{"formula": "half-Heusler LiMgP", "xc": "the relaxation of a second structure type (r2SCAN)", "change in DFT band gap on transformation to the ZrBeSi-type structure [eV]": -1.45, "volume difference of the ZrBeSi-type polymorph relative to the original structure [%]": -8.8}
{"formula": "BaSn3S4", "sg": "R-3m", "xc": "AFQMC on cohesion (against r2SCAN+rVV10)", "AFQMC correction to the cohesive energy [eV per atom]": -0.02}